DFT results

[hybrid DFT (HSE06)] ClHPaSe (space group No. 160): calculated lowest direct bandgap = 2.00 eV
[DFT (r2SCAN)] CrIrNi2 (space group No. 119): dNN(Cr–Ni) = 2.56 angstrom, dNN(Ni–Ir) = 2.56 angstrom
[DFT (r2SCAN)] NbSbZr3 (space group No. 12): average interband contribution to Im(ε) in the 800–2500 nm range = 42
[r2SCAN+rVV10] Br9Cs3Li2Np (space group No. 164): unsigned on-site spin magnetic moment (Np, w/ SOC) = 2.81 μ_B
[r2SCAN+rVV10] Ag3Sn2GeTe6 (space group C2/m): plasma frequency = 3.96 eV, rms Fermi velocity ⟨v_F²⟩^(1/2) = 8.29 ×10⁵ m/s, ρ·λ = 27.3 ×10⁻¹⁶ Ω m², ωp,min = 3.38 eV, ħω_p (max) = 4.38 eV, product of bulk resistivity and mean free path (ρ0λ) along the optimal axis = 22.9 ×10⁻¹⁶ Ω m²
[DFT (r2SCAN)] O11Sm2Te4 (space group No. 15): elastic stiffness constant C44 = 39.0 GPa, elastic stiffness constant C55 = 45.6 GPa, elastic stiffness constant C66 = 48.3 GPa, elastic stiffness constant C15 = -17.8 GPa, elastic stiffness constant C25 = -10.5 GPa, elastic stiffness constant C35 = -20.8 GPa
[r2SCAN+rVV10] C10H26Cl2MgN6O8 (space group P-1): ΔHf = -0.67 eV per atom
[DFT (r2SCAN)] AgLaSc2 (space group No. 99): interband ε2 at 3 eV = 8.5, interband ε2 at 5 eV = 4.5
[r2SCAN with spin–orbit coupling] La2O5Se (space group No. 7): band gap Eg including spin-orbit coupling (r2SCAN) = 3.99 eV
[DFT (r2SCAN)] Ni5IrZn6 (space group Cmmm): total DOS at the Fermi energy calculated with SOC = 0.42 per eV per atom, binding energy per atom relative to free atoms (SOC included) = 3.42 eV per atom
[r2SCAN+rVV10] Rb2Sn2Te3 (space group No. 15): volume per atom = 39.3 A^3/atom
[r2SCAN+U shifted to the HSE06 gap] BaMnF5 (space group P212121): E_onset (direct absorption, α = 1/μm) = 3.82 eV, calculated absorption onset relative to the band gap = 0.08 eV, E_onset (direct absorption, α = 10/μm) = 3.95 eV, absorption coefficient at 589 nm from direct transitions = 0.00 per μm, photovoltaic efficiency limit of a 0.5 μm film from direct optical transitions = 0.3 %
[r2SCAN+U] BiFeO3 (bismuth ferrite) (space group No. 15): net spin moment = 0.00 μ_B/atom [experiment: BiFeO3 (perovskite): saturation moment per atom 0.01 μB (in a saturating field, 5 K, weak ferromagnetism of canted antiferromagnet, epitaxial film, SQUID magnetometry)]
[r2SCAN with spin–orbit coupling] MgBr2·4H2O (space group No. 14): spin-orbit-induced spin splitting in the valence band = 0.00 meV, coefficient α of the SOC-induced valence-band spin splitting = 0.00 eV Å, CB spin splitting = 0.00 meV, spin-splitting strength α in the conduction band = 0.00 eV Å
[DFT (r2SCAN)] NbRu (space group P4/mmm): niobium 4d occupation number per atom = 4.0, band center ε_4d − EF of occupied Nb states = -3.25 eV, ruthenium 4d occupation number per atom = 7.3, band center ε_4d − EF of occupied Ru states = -3.24 eV
[DFT (r2SCAN)] Al3Sc2Zn (space group No. 194): magnitude of the Zn quadrupole coupling constant = 5.64 MHz, highest NQR transition frequency for Zn = 1.69 MHz, Vzz(Al) = 0.74 ×10²¹ V/m², asymmetry parameter η of the Al EFG tensor = 0.98, magnitude of the Al quadrupole coupling constant = 2.61 MHz, highest NQR transition frequency for Al = 0.694 MHz